Computed values

r2SCAN meta-GGA run on Be₂CdO₃ (space group R-3c) finished: heat of formation = -2.17 eV per atom
r2SCAN meta-GGA run on Al₃TmC₃ (space group P6₃/mmc) finished: heat of formation = -0.48 eV per atom
r2SCAN meta-GGA run on Cr₂Ge (space group I4/mmm) finished: heat of formation = 0.07 eV per atom
r2SCAN meta-GGA run on Al₇O₂F₁₇ (space group Cc) finished: heat of formation = -3.76 eV per atom